First-principles data

Task: estimate the HSE06 with spin–orbit coupling result for the GaSb/In0.875Ga0.125As0.8125Sb0.1875 heterojunction, (001) orientation, at the in-plane lattice constant of GaSb.
Answer: conduction-band edge of In0.875Ga0.125As0.8125Sb0.1875 above that of GaSb -0.837 eV, valence-band edge of GaSb above that of In0.875Ga0.125As0.8125Sb0.1875 0.395 eV, calculated bandgap of GaSb 0.589 eV and calculated bandgap of In0.875Ga0.125As0.8125Sb0.1875 0.147 eV